DFT results

| crystal | space group | system | functional | remark | specific surface energy [J/m2] |
|---|---|---|---|---|---|
| (10-11)-oriented Zn7Hf6 surface | #166 | slab thickness = 8.8 Å | vdW-DF2 | doubtful: it includes the strain energy of another functional's geometry | 1.65 |